Computed values

Formula	Space group	Method	Highest phonon energy [meV]
NdCoAl4	Pmma	DFT (r2SCAN)	57
HfAsS	No. 71	DFT (r2SCAN)	42
Sc₂CoAl₄Si₂	No. 139	DFT (r2SCAN)	53
Li4Ba	P63/mmc	DFT (r2SCAN)	44
PdPt₂Zn₃	No. 123	PBEsol + SOC	28
Cu3Au-type PdCu₃	-	DFT (r2SCAN)	32
LaRh₂Ga₂	No. 129	DFT (r2SCAN)	30
CrB-type tantalum monoboride	-	PBEsol + SOC	84